First-principles data

According to MACE-MPA-0 (machine-learned potential), HfTiNb6 (Cmmm) has a ΔHf of 0.05 eV/atom.
According to r²SCAN+SOC, Sb4SeTe5 (R-3m, rhombohedral) (remark: doubtful: it includes the strain energy of another functional's geometry) has a ΔHf of -0.15 eV/atom.
At the LDA level, Ba2Mg2S3Se (Pmm2, orthorhombic) shows a ΔHf of -1.85 eV/atom.
According to r²SCAN, AuBrRb2 (Fm-3m, cubic) has a ΔHf of -1.17 eV/atom.
At the PBEsol+D3(BJ) level, Hg2Zn4SeTe5 (P3m1) (remark: doubtful: it includes the strain energy of another functional's geometry) shows a ΔHf of -0.23 eV/atom.
At the BEEF-vdW level, IrPTe (Pca2_1, orthorhombic) shows a ΔHf of -0.45 eV/atom.
According to MS0, CHf3N3Ti (Pmmm, orthorhombic) has a ΔHf of -1.59 eV/atom.
According to HSE06, AsAuPb (P3m1, trigonal) has a ΔHf of -0.05 eV/atom.
At the PET-OMat-S (machine-learned potential) level, AuTi4Zn (P4/mmm, tetragonal) shows a ΔHf of -0.28 eV/atom.
According to r²SCAN, Ag2C3CuN3S2Se (Cm, monoclinic) has a ΔHf of 0.20 eV/atom.
According to r²SCAN, HfN4TaTi2 (Pmmm, orthorhombic) has a ΔHf of -1.70 eV/atom.
At the vdW-DF-C09 level, In2Pd (P4/nmm, tetragonal) (remark: doubtful: it includes the strain energy of another functional's geometry) shows a ΔHf of -0.23 eV/atom.
According to SevenNet-0 (machine-learned potential), Ba2CdB2O6 (C2/m) has a ΔHf of -2.51 eV/atom.
At the r²SCAN-L level, SSc3Se2 (Cmcm, orthorhombic) shows a ΔHf of -1.79 eV/atom.
At the MACE-MPA-0 (machine-learned potential) level, Al3GaO12Sc4 (P-1, triclinic) shows a ΔHf of -3.25 eV/atom.
At the RPA@r²SCAN level, LaRuSi3 (I4mm, tetragonal) shows a ΔHf of -0.64 eV/atom.
At the RPA@r²SCAN level, Nb2CSe2 (R-3m) shows a ΔHf of -0.89 eV/atom.
At the r²SCAN level, AlGa2Ge (P4/mmm, tetragonal) shows a ΔHf of 0.22 eV/atom.
According to LDA, S7SeSnW3 (P3m1, trigonal) has a ΔHf of -0.69 eV/atom.
At the HSE06 level, WSiC2 (Pmn21) (remark: doubtful: it includes the strain energy of another functional's geometry) shows a ΔHf of 0.39 eV/atom.
According to MACE-MPA-0 (machine-learned potential), BGaLi2Se4 (I-4, tetragonal) has a ΔHf of -0.71 eV/atom.
According to r²SCAN, Al4As2GaSb3 (R3m, rhombohedral) has a ΔHf of -0.34 eV/atom.
At the PET-MAD-S 1.6 (machine-learned potential) level, B4BiPSb2 (R3m, rhombohedral) shows a ΔHf of 0.35 eV/atom.
At the r²SCAN level, MgZnGeO4 (Imma) shows a ΔHf of -2.14 eV/atom.
At the TM level, CO3Ta4 (Pm-3m, cubic) shows a ΔHf of -0.95 eV/atom.
Measurements on LaAlO3 (R-3c) find a formation enthalpy of -1801.6 kJ/mol, or -3.7345 eV/atom (perovskite, 298 K). According to GGA-PBEsol, rhombohedral lanthanum aluminium oxide has a ΔHf of -3.40 eV/atom.
At the GGA-PBEsol level, Al2Ga2P7Sb3 (Imm2, orthorhombic) shows a ΔHf of -0.02 eV/atom.
When AuZn3 (Pm-3n) is measured, the formation enthalpy is -93.8 kJ/mol (298 K). According to r²SCAN, AuZn3 (P63/mmc) has a ΔHf of -0.16 eV/atom.
At the optB88-vdW level, Hf2TiSe4S2 (P-1) (remark: doubtful: it includes the strain energy of another functional's geometry) shows a ΔHf of -1.50 eV/atom.
At the LDA level, BaClN2Sr (P-1, triclinic) (remark: doubtful: it includes the strain energy of another functional's geometry) shows a ΔHf of -1.52 eV/atom.
At the r²SCAN level, Cs2IrKO6 (Fm-3m, cubic) shows a ΔHf of -1.13 eV/atom.
According to PET-OMat-S (machine-learned potential), Ag3CuS2 (R-3m, rhombohedral) has a ΔHf of -0.08 eV/atom.